* a bilayer of α-In2Se3-type Al2Se3 (fourfold side down) on α-In2Se3-type Al2Se3 (fourfold side up) in AcBbA AcCbA stacking, sites lettered from the bottom, anions in capitals: optB86b-vdW (remark: not checked against measurements; sensitive to the choice of valence shells) energy relative to AcBbA BaAcB stacking 67.55 meV per unit cell, distance from the top atomic plane of the lower layer to the bottom atomic plane of the upper layer 3.891 angstrom